DFT results

Task: estimate the DFT (PBE) result for FeB-type YNi(010) (8.1 Å film) (remark: doubtful: it includes the strain energy of another functional's geometry).
Answer: surface energy per unit area 1.29 J/m²

Q: What does PET-MAD-S 1.6 (machine-learned potential) give for rock salt ScN(110) (Fm-3m) (14.2 Å film)?
A: The surface energy per unit area is 3.05 J/m².

Experiment gives SiO2 (phase not stated) a mean surface energy of 0.287 J/m².
Q: What does non-SCC DFTB (tight binding) give for the (110) surface of orthorhombic tridymite (SiO2) (C222_1) (4.4 Å film)?
A: The surface energy per unit area is 0.71 J/m².

Q: What does DFT (PBEsol) give for the (010) surface of TaWSi4 (Cmmm) (8.0 Å film)?
A: The surface energy per unit area is 2.42 J/m².

Task: estimate the DFT (PBE) result for tetragonal TaAs(100) (I4_1md) (8.7 Å film).
Answer: surface energy per unit area 2.26 J/m²

Experimentally, GaP (zinc-blende, F-43m) has a surface energy of 1.9 J/m² ((110) face).
Q: What does DFT (PBEsol) give for the (11-20) surface of wurtzite GaP (P63mc) (7.7 Å film)?
A: The surface energy per unit area is 0.77 J/m².

Q: What does DFT (PBE) give for the (11-20) surface of TiNbN2 (P-6m2) (7.3 Å film) (remark: doubtful: it includes the strain energy of another functional's geometry)?
A: The surface energy per unit area is 2.74 J/m².

Q: What does PET-OMAD-S (machine-learned potential) give for rutile MoO2(001) (6.7 Å film)?
A: The surface energy per unit area is 1.61 J/m².

Experimentally, In (I4/mmm) has a mean surface energy of 0.6 J/m².
Q: What does DFT-LDA give for the (001) surface of In (Fm-3m) (9.2 Å film)?
A: The surface energy per unit area is 0.49 J/m².

Q: What does PET-OMat-S (machine-learned potential) give for monoclinic PtPdSi2(010) (P2_1/m) (3.6 Å film)?
A: The surface energy per unit area is 1.10 J/m².

Q: What does PBE+D3 give for the (010) surface of Cd2ZnS2Se (Imm2) (18.2 Å film) (remark: doubtful: it includes the strain energy of another functional's geometry)?
A: The surface energy per unit area is 0.59 J/m².

Task: estimate the PBE+D3(BJ) result for cubic NaPF6(001) (Fm-3m) (7.8 Å film) (remark: doubtful: it includes the strain energy of another functional's geometry).
Answer: surface energy per unit area 0.15 J/m²

In experiments on the (110) surface of GaAs (F-43m), the surface energy is 0.76 J/m² ((110) face, fracture surface energy).
Task: estimate the r2SCAN meta-GGA result for cubic GaAs(110) (14.2 Å film) (remark: doubtful: it includes the strain energy of another functional's geometry).
Answer: surface energy per unit area 0.72 J/m²

Q: What does EAM (force field) give for tetragonal MoCoNiCu(100) (I-4m2) (7.2 Å film)?
A: The surface energy per unit area is 1.79 J/m².

Task: estimate the DFT (PBEsol) result for the (100) surface of Zn3SSe2 (Cmc21) (11.7 Å film).
Answer: surface energy per unit area 0.38 J/m²

As measured, MgO (Fm-3m) has a mean surface energy of 1 J/m² (298 K).
Task: estimate the WC result for rock salt MgO(110) (10.5 Å film) (remark: doubtful: it includes the strain energy of another functional's geometry).
Answer: surface energy per unit area 2.29 J/m²